Simulation summary

SevenNet-l3i5 (machine-learned potential) predicts that TiNbRh2Pt2Zn2 (#21) has a lowest optical phonon at the zone centre (negative if imaginary) of 60.37 cm⁻¹. DFT-PBEsol gives Ti2WRh (#123) a lowest optical phonon at the zone centre (negative if imaginary) of 132.4 cm⁻¹, a resistivity from phonons at 300 K (in the basal plane) of 13.25 μΩ cm, a resistivity from phonons at 300 K (along c) of 17.57 μΩ cm, an electron-phonon coupling constant λ of 0.319 and an electrons' mean free path at 300 K of 8.146 nm. DFT-r2SCAN predicts that chalcopyrite BeSiN2 (I-42d) has a lowest optical phonon at the zone centre (negative if imaginary) of 456.9 cm⁻¹. PET-OMAD-S (machine-learned potential) predicts that MgHfIrTl (#216) has a lowest optical phonon at the zone centre (negative if imaginary) of 110.8 cm⁻¹. DFT-PBEsol predicts that SrP6 (#70) has a lowest optical phonon at the zone centre (negative if imaginary) of -49.55 cm⁻¹. PET-MAD-S 1.6 (machine-learned potential) gives Cu2HgSiSe2Te2 (#5) a lowest optical phonon at the zone centre (negative if imaginary) of 38.19 cm⁻¹. DFT-PBEsol gives PbHgSTe (#8) a lowest optical phonon at the zone centre (negative if imaginary) of -41.18 cm⁻¹. DFT-PBEsol predicts that Y2GaSi2 (P4/mbm) has a lowest optical phonon at the zone centre (negative if imaginary) of 75.00 cm⁻¹, a resistivity from phonons at 300 K (in the basal plane) of 28.00 μΩ cm, a resistivity from phonons at 300 K (along c) of 28.65 μΩ cm, an electron-phonon coupling constant λ of 0.328 and an electrons' mean free path at 300 K of 7.674 nm. PET-OMat-S (machine-learned potential) predicts that AgPt2Zn (#119) has a lowest optical phonon at the zone centre (negative if imaginary) of 94.47 cm⁻¹. DFT-r2SCAN gives SrGaAlTe4 (#125) a lowest optical phonon at the zone centre (negative if imaginary) of 43.02 cm⁻¹. DFT-HSE06 gives FrCsPb2F6 (#225) a lowest optical phonon at the zone centre (negative if imaginary) of -52.72 cm⁻¹. DFT-r2SCAN gives Ga4Al3PAs6 (R3m) a lowest optical phonon at the zone centre (negative if imaginary) of 38.93 cm⁻¹.